compound  system  theory  remark  result
surface reaction Rh(CH₃)(PF₃)₂* + H* ⟶ Rh(PF₃)₂* + CH₄* on the Rh(111) slab  -  harmonic transition-state theory on RPBE//rev-vdW-DF2  -  log₁₀(k1/s⁻¹), forward step, per site with θ = 1 for each adsorbed reactant, T = 200 °C 7.1; log₁₀(k1/s⁻¹), forward step, per site with θ = 1 for each adsorbed reactant, T = 300 °C 8.2; log₁₀(k1/s⁻¹), forward step, per site with θ = 1 for each adsorbed reactant, T = 400 °C 9.0; log10 of the reverse rate constant in s⁻¹ at 300 °C, per site at unit coverages 1.3
reaction Mo((CH3)3CN)2(N(CH3)2)2* → Mo((CH3)3CN)2(CH3NCH2)(N(CH3)2)* + H* on Mo(110) precovered with 11.4 Si per nm²  simulation cell of 1.75 nm² in the surface plane  harmonic transition-state theory on r2SCAN+rVV10//rev-vdW-DF2  the same calculation in rev-vdW-DF2 missed its lab check on clean surfaces' barriers; the surface itself rearranges; the barrier may be too high, as the path starts above the reactants' lowest state; may be too fast, as any rise to the separated fragments isn't counted  log10 of the forward rate constant in s⁻¹ at 200 °C 1.5; log10 of the forward rate constant in s⁻¹ at 300 °C 3.6; log10 of the forward rate constant in s⁻¹ at 400 °C 5.1
reaction Mo(cyclo[CCHCHCHCHCH])(C6H6)* → Mo(C6H6)* + cyclo[CCHCHCHCHCH]* on Si-terminated tetragonal MoSi2(112)  -  harmonic transition-state theory on optB88-vdW//rev-vdW-DF2  the same calculation in rev-vdW-DF2 missed its lab check on barriers; the path may rise further; only an estimate, as no saddle converged  log10 of the forward rate constant in s⁻¹ at 200 °C 5.6; log10 of the forward rate constant in s⁻¹ at 300 °C 6.9; log10 of the forward rate constant in s⁻¹ at 400 °C 7.7; log10 of the reverse rate constant in s⁻¹ at 300 °C, per site at unit coverages -4.6
CH₃CO* dissociation into CH₃* and CO* on Ru(0001)  -  harmonic transition-state theory on rev-vdW-DF2  this method missed its lab check on barriers  log10 of the forward rate constant in s⁻¹ at 200 °C 3.6; log10 of the forward rate constant in s⁻¹ at 300 °C 5.1; log10 of the forward rate constant in s⁻¹ at 400 °C 6.2; log10 of the reverse rate constant in s⁻¹ at 300 °C, per site at unit coverages -1.9
CH₃CH₂CH₂* → CH₃CH₂CH* + H* on Pt(111)  -  harmonic transition-state theory on optB88-vdW//rev-vdW-DF2  the same calculation in rev-vdW-DF2 missed its lab check on barriers  log10 of the forward rate constant in s⁻¹ at 200 °C 5.4; log10 of the forward rate constant in s⁻¹ at 300 °C 6.7; log10 of the forward rate constant in s⁻¹ at 400 °C 7.7; log10 of the reverse rate constant in s⁻¹ at 300 °C, per site at unit coverages 6.5
the reaction CH2C* → CH2* + C* on Al/Ni-terminated NiAl(110)  -  harmonic transition-state theory on rev-vdW-DF2  this method missed its lab check on barriers  log10 of the forward rate constant in s⁻¹ at 200 °C -4.4; log10 of the forward rate constant in s⁻¹ at 300 °C -1.4; log10 of the forward rate constant in s⁻¹ at 400 °C 0.7; log10 of the reverse rate constant in s⁻¹ at 300 °C, per site at unit coverages 5.3
C₂H₅* → CH₃CH* + H* on Ir(111)  -  harmonic transition-state theory on rev-vdW-DF2  this method missed its lab check on barriers  log10 of the forward rate constant in s⁻¹ at 200 °C 10.2; log10 of the forward rate constant in s⁻¹ at 300 °C 10.6; log10 of the forward rate constant in s⁻¹ at 400 °C 10.9; log10 of the reverse rate constant in s⁻¹ at 300 °C, per site at unit coverages 8.4
decomposition of surface-bound C₂H₄ to 2 surface-bound CH₂ fragments on cobalt/silicon-terminated CoSi(100)  -  harmonic transition-state theory on rev-vdW-DF2  this method missed its lab check on barriers  log10 of the forward rate constant in s⁻¹ at 200 °C 1.4; log10 of the forward rate constant in s⁻¹ at 300 °C 3.3; log10 of the forward rate constant in s⁻¹ at 400 °C 4.6; log10 of the reverse rate constant in s⁻¹ at 300 °C, per site at unit coverages 8.8; log10 of the reactive sticking probability at 300 °C -1.9